LiSbP2S6 (R3) was studied in r2SCAN, where its magnetization M equals 0.00 μB per atom.

LiAgGa2Se4 (I-4) was studied in r2SCAN, where its magnetization M equals 0.00 μB per atom.

Within r2SCAN, K5Co8S10 (potassium cobalt sulfide) (P1, no. 1) is found to have a magnetization M of 0.22 μB per atom.

Within r2SCAN+rVV10, K2NaAgAl4S8 (P-1, no. 2) is found to have a magnetization M of 0.00 μB per atom.

the La-Rh-Pd-Sn compound LaRhPdSn2 (P21/m, no. 11) was studied in r2SCAN, where its magnetization M equals 0.00 μB per atom.

Ca2AgAuTi4O12 (P42/nmc, no. 137) was studied in r2SCAN, where its magnetization M equals 0.00 μB per atom.

Within r2SCAN, Pa2Fe3Co (P63/mmc) is found to have a magnetization M of 0.98 μB per atom.

Within r2SCAN, MgZn3O4 (magnesium zinc oxide) (Pmn21, no. 31) is found to have a magnetization M of 0.00 μB per atom.

Ti3O5 (titanium oxide) (Cmc21, no. 36) was studied in r2SCAN+U, where its magnetization M equals 0.00 μB per atom.

PbSnGeTe3 (Cm, no. 8) was studied in r2SCAN+rVV10, where its magnetization M equals 0.00 μB per atom.

Cu5Pt4O9 (copper platinum oxide) (I-42m, no. 121) was studied in r2SCAN+U, where its magnetization M equals 0.00 μB per atom.

Within HSE06, K2Sn6Si2B19N19(PF6)F21 (P3, no. 143) is found to have a magnetization M of 0.00 μB per atom.

Within r2SCAN, Ti7Pd9Sb9 (titanium palladium antimonide) (C2, no. 5) (remark: the magnetic order is undecided) is found to have a magnetization M of 0.03 μB per atom.

K2Ti4O9 (C2/c) was studied in r2SCAN+U, where its magnetization M equals 0.00 μB per atom.

Within r2SCAN+rVV10, MoTeSe (P63mc, no. 186) is found to have a magnetization M of 0.00 μB per atom.

Within r2SCAN+rVV10, ZnInAsTe (R3m) is found to have a magnetization M of 0.00 μB per atom.